With DFT-r2SCAN, we obtain for a neutral Sn vacancy in BaCaSn2O6 [Pmn21] (40-atom cell, from the pure elements) a formation energy of 11.12 eV.

Calculations on a Cd2HgS2Te(1 0 0) slab [Imm2, #44] (12.9 Å thick) with DFT (LDA) (remark: doubtful: it includes the strain energy of another functional's geometry) yield a surface energy of 0.43 J/m².

With DFT-HSE06, we obtain for a LaYBC2(1 0 0) slab [I4mm, #107] (9.4 Å thick) (remark: doubtful: the cell's symmetry or starting geometry may have kept it from a lower structure) a work function of 3.76 eV.

With DFT-r2SCAN, we obtain for the Zn(Si) defect (site 1 of 3) in open-framework elemental silicon (Si24) [Cmcm, #63] (1 of 60 replaced) a lattice constant a of 3.815 Å, a lattice constant b of 10.74 Å, a lattice constant c of 12.72 Å, a mean distance from the doped site to its 4 nearest neighbours of 2.439 Å and a change in volume per atom of 0.019 %.

With DFT-r2SCAN, we obtain for the As(Te) defect (next to 1 Cd and 3 Zn) in CdZnTe2 [P3m1, #156] (1 of 18 replaced) a lattice constant a of 4.429 Å, a lattice constant c of 7.378 Å, a mean distance from the doped site to its 4 nearest neighbours of 2.474 Å and a change in volume per atom of -1.601 %.

With DFT-HSE06, we obtain for a Ta2NbGa2(1 0 0) slab [P4/mbm, #127] (3.4 Å thick) a theoretical band gap of 0.00 eV.

With PET-OMAD-S (machine-learned potential), we obtain for S substituting for Se (site 2 of 2) in Ag2HgSiSe3Te [Cm] (1 in 12) a substitution energy of -0.20 eV.

Calculations on Ni4Si [I4/m] with DFT (LDA) yield a density of states within about 0.4 eV of the Fermi level of 1.098 states/eV per atom.

With vdW-DF2, we obtain for AuTe2Cl [Cm] a density of states within about 0.2 eV of the Fermi level of 0.061 states/eV per atom.

Calculations on BeCu2Cl4 [I-42m] with GFN1-xTB (tight binding) yield a theoretical band gap of 3.14 eV.

Calculations on the Al(Ir)^0 defect in Ir2Cu3Al5 [C2/m, #12] (30 atoms/cell) with DFT-PBEsol yield a density of states within about 0.4 eV of the Fermi level of 0.275 states/eV per atom.

With DFT-PBEsol, we obtain for V2FePt6 [P-62m, #189] (remark: not the ground state) a transverse speed of sound in a polycrystal of 2.353 km/s and an elastic Debye temperature of 325.2 K.

With PET-MAD-S 1.6 (machine-learned potential), we obtain for RaBiSbO6 [C2] a volume of 17.1 Å³ per atom.

With r2SCAN+D3(BJ), we obtain for LiHAlPO5 [P-1, #2] a theoretical widest gap near the Fermi level of 6.848 eV and a theoretical gap between filled and empty levels of 6.848 eV.

With DFT-r2SCAN, we obtain for the V(Ga)^0 defect in SrPtGa [P-6m2, #187] (relative to the pure elements, supercell of 24 atoms) (remark: doubtful) a formation energy of 1.58 eV.

With DFT-r2SCAN, we obtain for a Pt5Ni4Cu(1 1 0) slab [P4/mmm, #123] (7.6 Å thick) a net magnetic moment of 0.58 μB per atom.